Simulation summary

## tetragonal AsCa₄OSb in I4mm
DFT-r2SCAN results
enthalpy of formation: -1.91 eV atom⁻¹

## tetragonal Ge₂Nb₃ in P4/mbm
DFT-r2SCAN results
superconducting gap Δ: 1.4 meV
superconducting gap spread: 41 %
London penetration length: 73 nm
SC coherence length (ξ): 30 nm
renormalized Sommerfeld coefficient γ_0(1 + λ_ep): 15 mJ/(K² mol of formula units)
total DOS at the Fermi level (both spins): 0.66 per eV per atom

## orthorhombic plumbous oxide in Pnma, conduction electrons
HSE06 + SOC results
(PF/τ)_max (300 K, abs(S) ≥ 100 μV/K): 9.2 ×10¹⁰ W/(m K² s)

## CuMg(SeO3)2 in C2/m, at 300 K
DFT-r2SCAN results
size of cubic forces relative to harmonic forces in per cent for classical thermal motion: 16
percentage share of four-phonon interactions in the scattering of heat-conducting phonons: 7
percentage contribution of tunneling to thermal conductivity: 3

## monoclinic Cu₂NpS₄Tl₂ in C2/m, T = 300 K
DFT-r2SCAN results
lattice thermal conductivity along the a axis within a single 100 nm grain: 0.68 W/m·K
intragranular κ_lat along the b axis (grain size 100 nm): 0.82 W/m·K
c-axis lattice thermal conductivity of a single 100 nm grain: 0.31 W/m·K

## wurtzite aluminium antimonide
r²SCAN+rVV10 and r²SCAN results
maximum thickness-shear-mode (TSM) coupling coefficient k²: 0.0 %
largest thin-film piezoelectric coefficient e_31,f: 0.04 C/m²
maximum energy harvesting figure of merit: 0 GPa

## CrW2Se2S4 in R3m
PBEsol+U results
maximum longitudinal piezoelectric coefficient e_33*: 0.73 C/m²
maximum longitudinal piezoelectric strain coefficient: 6.3 pC/N
maximum shear piezoelectric charge constant: 9.8 pC/N
absolute value of the hydrostatic piezoelectric charge coefficient: 1.1 pC/N
longitudinal g_max: 16.7 mV m/N
largest squared thickness coupling factor: 1.2 %

## tetragonal CrO₆PtSb in P4₂nm
r²SCAN+U results
max. phonon frequency: 805 1/cm
average phonon wavenumber: 420 1/cm
Debye temp. (from avg. phonon frequency): 807 K
widest phononic band gap: 146 1/cm
zero-point vibrational energy (ZPVE): 78.2 meV per atom
specific heat capacity at constant volume c_V (T = 298 K): 0.340 J/(g K)

## Ba3SrCa2Te6 in C2/m
r²SCAN + SOC results
thermoelectric power of the undoped crystal along its lowest-resistivity direction at 900 K: -289 μV/K
S (undoped, second-best conducting axis, 900 K): -287 μV/K
thermopower S at 900 K (undoped, direction of third-highest electrical conductivity): -276 μV/K

## orthorhombic F₇KSc₂ in Cmmm, conduction electrons
r²SCAN + SOC results
maximum S²σ/τ at 300 K: 9.3 ×10¹⁰ W/(m K² s)
maximum S²σ/τ at 600 K: 23 ×10¹⁰ W/(m K² s)
maximum S²σ/τ at 900 K: 36 ×10¹⁰ W/(m K² s)

## monoclinic AuGaTe in P2₁/c
r²SCAN and r²SCAN+rVV10 results
static dielectric constant: 24.8

## monoclinic AgO₇Si₂Zr in C2
DFT-r2SCAN results
centroid of the Ag-projected phonon DOS: 114 1/cm
centroid of the Zr-projected phonon DOS: 221 1/cm
centroid of the Si-projected phonon DOS: 577 1/cm
centroid of the O-projected phonon DOS: 481 1/cm

## rhombohedral AlPSeZn in R3m
DFT-r2SCAN results
Zn RMS displacement per axis at 298 K: 0.106 Å
Al RMS displacement per axis at 298 K: 0.088 Å
P RMS displacement per axis at 298 K: 0.084 Å
Se RMS displacement per axis at 298 K: 0.090 Å

## DyPdSb in P63mc, holes
r²SCAN + SOC results
remark: The undoped crystal's own electrons and holes change the coefficient by 10 μV/K or more up to 10²⁰ per cm³ at 300 K, up to 10²⁰ at 600 K and up to 10²⁰ at 900 K, and the second set's often at heavier doping and lower temperature too. Those values, of which some even have their sign reversed, hang on the overlap, and on giving electrons and holes the same relaxation time. In the DFT code and without spin-orbit coupling, HSE06 gives these bands no gap
S (300 K, doping 1e+18 cm⁻³): -14 μV/K
S (300 K, doping 1e+19 cm⁻³): -13 μV/K
S (300 K, doping 1e+20 cm⁻³): 5 μV/K

## monoclinic ClCuSeTe in P2₁/c, T = 300 K
r²SCAN+rVV10 results
size of cubic forces relative to harmonic forces in per cent for classical thermal motion: 23
percentage share of four-phonon interactions in the scattering of heat-conducting phonons: 10
percentage contribution of tunneling to thermal conductivity: 6

## zincblende zinc monoselenide in F4̄3m, holes
HSE06 + SOC results
maximum S²σ/τ at 300 K: 6.7 ×10¹⁰ W/(m K² s)
maximum S²σ/τ at 600 K: 25 ×10¹⁰ W/(m K² s)
maximum S²σ/τ at 900 K: 52 ×10¹⁰ W/(m K² s)

## orthorhombic BiCl₂CuS in Cmcm, conduction electrons
HSE06 + SOC results
maximum S²σ/τ at 300 K: 7.7 ×10¹⁰ W/(m K² s)
maximum S²σ/τ at 600 K: 18 ×10¹⁰ W/(m K² s)
maximum S²σ/τ at 900 K: 26 ×10¹⁰ W/(m K² s)

## BiInSe2 in C2/m
r²SCAN + SOC results
remark: The undoped crystal's own electrons and holes change the coefficient by 10 μV/K or more up to 10²⁰ per cm³ at 300 K, up to 10²⁰ at 600 K and up to 10²⁰ at 900 K, and the second set's often at heavier doping and lower temperature too. Those values hang on the overlap, and on giving electrons and holes the same relaxation time. r2SCAN can close a real gap. HSE06 gives these bands no gap
thermopower of the undoped material at 300 K assuming DOS-proportional scattering: -17 μV/K
thermopower of the undoped material at 600 K assuming DOS-proportional scattering: -25 μV/K
thermopower of the undoped material at 900 K assuming DOS-proportional scattering: -22 μV/K

## monoclinic Ca₂Hf₃O₈ in C2/m, T = 600 K
DFT-r2SCAN results
median free path ℓ of the phonons that carry heat: 26 nm
median group velocity of heat-carrying phonons: 2.8 km/s
median τ of heat-carrying phonons: 9.1 ps

## tetragonal iron digermanide in I4/mcm, T = 600 K
DFT-r2SCAN results
size of cubic forces relative to harmonic forces in per cent for classical thermal motion: 26
percentage share of four-phonon interactions in the scattering of heat-conducting phonons: 14
percentage contribution of tunneling to thermal conductivity: 5

## 2H-stannic sulfide
r²SCAN+rVV10 results
% change in a per 1% change in cell volume: 0.09
percent c-axis strain at 1% volumetric strain: 0.82

## Zr2SeS3 in C2/m, electrons
HSE06 + SOC results
S (900 K, doping 1e+18 cm⁻³): -676 μV/K
S (900 K, doping 1e+19 cm⁻³): -482 μV/K
S (900 K, doping 1e+20 cm⁻³): -287 μV/K
S (900 K, doping 1e+21 cm⁻³): -113 μV/K

## monoclinic AuCrSe₄ in P2/m
DFT-r2SCAN results
net magnetization: 0.00 Bohr magnetons per atom

## rhombohedral AlCOSc in R3̄m
DFT-r2SCAN results
energy above hull (E_hull): 15 meV per atom
cohesive energy of the solid: 6.43 eV atom⁻¹
calculated density: 3.58 g cm⁻³